First-principles data

| Crystal | Symmetry | Method | 298 K rms displacement ⟨u_c²⟩^(1/2) of indium atoms [angstrom] | Square root of the mean-square displacement (MSD) of In along an axis normal to c at 298 K [angstrom] | 298 K rms displacement ⟨u_c²⟩^(1/2) of boron atoms [angstrom] | Square root of the mean-square displacement (MSD) of B along an axis normal to c at 298 K [angstrom] | 298 K rms displacement ⟨u_c²⟩^(1/2) of phosphorus atoms [angstrom] | Square root of the mean-square displacement (MSD) of P along an axis normal to c at 298 K [angstrom] |
|---|---|---|---|---|---|---|---|---|
| In2BP3O12 | P6_3/m, no. 176 | r2SCAN meta-GGA | 0.072 | 0.083 | 0.093 | 0.072 | 0.086 | 0.067 |